First-principles data

Q: What does HISS give for an O vacancy with added N near the interface of SiO2 on Si(001) (model 3) (1.8 Å into the amorphous SiO2 from interface 1) (remark: one site in one model; includes a wider rearrangement of the stack; the defect moves or rebonds away from this site; its depth differs with its charge; not checked against measurements)?
A: The N binding energy at fixed charge state q = 0 (free-atom reference, positive = bound) is 6.61 eV, the binding energy relative to an isolated N atom with the Fermi level at Si midgap (positive = bound) is 6.61 eV and the binding energy relative to an isolated N atom with the Fermi level at the Si conduction band minimum (positive = bound) is 6.61 eV.

Task: estimate the r²SCAN result for a regular As-As bond with added N near the interface of Al2O3 on As-terminated In0.5Ga0.5As(001) (1.2 Å into the In0.5Ga0.5As from interface 1, the upper As-terminated (001) face of In0.5Ga0.5As against Al2O3) (remark: one site in one model; includes a wider rearrangement of the stack; not checked against measurements).
Answer: N binding energy at fixed charge state q = +1 (free-atom reference, positive = bound) 3.90 eV and N binding energy at fixed charge state q = 0 (free-atom reference, positive = bound) 3.54 eV